Calculated properties

α-cristobalite SiO2(101) with 4.9 single silanols per nm², band of the Si-O stretch of OH bonded to Si (mixed with the bend of OH bonded to Si; motion of the slab's own bonds; the lower in wavenumber of 2 such; one mode per cell) at the reacting site after the step O-H* + MoOCl4 → O-MoOCl3* + HCl, 1.6 nm² cell | r²SCAN+rVV10 (remark: not checked against measurements; the product may have lower forms; less sure, as it couples to atoms that were held) | infrared intensity I⊥ (per cell, field perpendicular to the surface plane) 9.4 km/mol
Ge(110) slab with H atoms on the remaining surface sites, band of the bend of GeH bonded to four Ge (2 modes per cell) at the reacting site after the step GeH3* → GeH* + H2(g) (at two bonded surface atoms (Ge-GeH3 and Ge-H)), 1.4 nm² cell | GGA-PBEsol (remark: not checked against measurements; the product may have lower forms) | infrared intensity I⊥ (per cell, field perpendicular to the surface plane) 1.3 km/mol
Si(100)-(2×1) surface made up of H–Si–Si–NH2 dimers with all NH2 groups on one side of the row, band of the Si-H stretch of SiH bonded to three Si (4 modes per cell), 1.2 nm² cell | GGA-PBEsol (remark: not checked against measurements; rough, from few k-points) | IR intensity per cell summed over both in-plane directions 150 km/mol
bare α-Al2O3(0001) slab, band of the Si-O stretch of O bonded to three Al and Si (mixed with the skeletal bend at Al bonded to six O; symmetric Al-O stretch of O bonded to three Al and Si; one mode per cell) at the reacting site after the step SiMe3(NMe2) → SiMe3* + NMe2*, 1.4 nm² cell | GGA-PBEsol (remark: not checked against measurements; the product may have lower forms; less sure, as it couples to atoms that were held) | infrared intensity I⊥ (per cell, field perpendicular to the surface plane) 130 km/mol
hydroxylated bixbyite In2O3(111), with 3.4 bridging OH per nm², band of the O-H stretch of weakly hydrogen-bonded OH bonded to three In (the higher in wavenumber of 2 such; one mode per cell) at the reacting site after the step O-H* + HfCl4 → O-HfCl3* + HCl, 1.8 nm² cell | GGA-PBEsol (remark: not checked against measurements; the product may have lower forms) | infrared intensity I⊥ (per cell, field perpendicular to the surface plane) 140 km/mol
AlN(10-10), with one NH2 on each top Al and one H on each top N, band of the symmetric Si-C stretch of CH3 bonded to Si (mixed with the wag of NH2 bonded to Al; one mode per cell) at the reacting site after the step N-H* + SiMe3(NMe2) → N-SiMe3* + HNMe2, 0.9 nm² cell | GGA-PBEsol (remark: not checked against measurements; the product may have lower forms; less sure, as it couples to atoms that were held; rough, from few k-points) | IR intensity per cell summed over both in-plane directions 110 km/mol
(-111) facet of monoclinic HfO2 hydroxylated to 2.3 terminal and 2.3 bridging OH sites per nm², band of the bend of OH bonded to two Hf (mixed with the Hf-O stretch of OH bonded to two Hf; the 4th highest in wavenumber of 5 such; one mode per cell) at the reacting site after the step O-HfCl3* + H2O → O-HfCl2(OH)* + HCl (earlier: HfCl4 binds at O-H and loses Cl as HCl), 1.3 nm² cell | r²SCAN+rVV10 (remark: not checked against measurements; the product may have lower forms) | infrared intensity I⊥ (per cell, field perpendicular to the surface plane) 3.6 km/mol
β-Si3N4(0001) with surface densities of 6.0 nm⁻² for NH2 and 6.0 nm⁻² for NH, band of the scissor of NH2 bonded to Si (2 modes per cell) at the reacting site before the step N-H* + SiMe2(NMe2)2 → N-SiMe(NMe2)2* + CH4, 1.5 nm² cell | GGA-PBEsol (remark: not checked against measurements) | infrared intensity I⊥ (per cell, field perpendicular to the surface plane) 58 km/mol